DFT results

Calculations on ordered MgS0.5Te0.5 (R3m) with r2SCAN yield a unit-cell edge length a of 4.274 angstrom and a length of lattice vector c of 21.13 angstrom.

With r2SCAN, we obtain for FePd3 (I4/mmm) a DOS near E_F (about ±0.4 eV) of 0.666 states/eV per atom, a spin polarisation near the Fermi level of -39.25 % and a maximum local spin moment of 3.536 Bohr magnetons. Measurements on FePd3 (Cu3Au type, Pm-3m) find an ordered moment of 2.7 μB (for Fe).

Calculations on HfIrGe (P6_3mc) with PBEsol yield a ΔE_f of -0.76 eV atom⁻¹.

With r2SCAN, we obtain for ordered Na2AlScTe1.5Se2.5 (Cm) a volume per atom of 24.4 A^3/atom.

With r2SCAN+SOC, we obtain for MgZr3Pt2PdAl2 (Amm2) a DOS near E_F (about ±0.2 eV) of 0.502 states/eV per atom.

With optB88-vdW, we obtain for the (010) surface of Ag2CdSiS3Te (Cm) (15.7 Å film) an electron affinity χ of 4.34 eV.

With PBEsol, we obtain for the (110) surface of Y3Pd2Al (P4/mmm) (4.9 Å film) a workfunction of 3.09 eV.

Calculations on Sb at the Ge position (SbGe) (site 1 of 2) in MgZnGe3O8 (Cm) (dopant: Sb, 16.7%) with r2SCAN yield a unit-cell edge length a of 10.01 angstrom, a cell length b of 5.725 angstrom, a length of lattice vector c of 5.073 angstrom, an avg. dopant–NN distance (6 neighbors) of 2.087 angstrom and a ΔV_atom/V_atom of 4.968 %.